r²SCAN gives an In atom (bonded to 5 O; 3.70 Å from the defect) at interstitial H (charge -1; as a hydroxyl; nearest metals Ga at 2.4 Å, In at 2.5 Å, Zn at 2.6 Å, In at 2.6 Å and Ga at 3.5 Å) in amorphous InGaZnO4 generated with a cooling rate of 3 K/ps (remark: such values missed their lab check, which had only other elements; a learned potential made the glass; metals trap two of the electrons, and in HSE06 such forms are almost never as stable as charge +1; includes a lasting rearrangement of the glass) a ¹¹⁵In nuclear quadrupole coupling constant (C_Q) of -216 MHz and a quadrupolar asymmetry parameter ηQ of 0.57.